Simulation summary

r2SCAN gives Pd6As2Se11 (P1) a formation energy of -0.29 eV/atom. r2SCAN+U predicts that NiMnRh2O6 (R3) has a formation energy of -1.29 eV/atom. r2SCAN predicts that Na2TiN2 (P4/nmm) has a formation energy of -0.86 eV/atom. r2SCAN gives Y12Os2Cu2Ag3 (Immm) a formation energy of -0.17 eV/atom. r2SCAN gives Co4AlP3 (Pc) a formation energy of -0.50 eV/atom. r2SCAN gives MnCoSn4 (I422) a formation energy of 0.06 eV/atom. PBE predicts that RuBe2 (P-62m) has a formation energy of -0.40 eV/atom. r2SCAN predicts that Ho3Mg3CuAu2 (P-62m) has a formation energy of -0.58 eV/atom.